Simulation summary

Pb5SnTe6 (C2/m, #12), +1.5% equibiaxial strain in (100) / GFN1-xTB (tight binding) / energy relative to the unstrained cell: 3.191 meV/atom / mean in-plane stress, positive in tension: 1.173 GPa